DFT results

W2Mo2S5Se3 (#6), uniaxial strain ε = -1.2% along [100]
functional: PBE+D3(BJ)
reciprocal of the direction-averaged inverse hole effective mass: 0.813 m_e
elastic strain energy: 1.822 meV/atom
uniaxial stress σ (positive in tension): -2.571 GPa

BaCaSn2O6 (P4/mmm)
functional: PBE+U
remark: doubtful
reciprocal of the direction-averaged inverse hole effective mass: 2.132 m_e